Q: What does r2SCAN+rVV10 give for rhombohedral Al2O3 (0001) with a cubic CoAl (111) overlayer (remark: this method failed a lab check: work of separation)?
A: The work of separation per unit area is 1.78 J m⁻².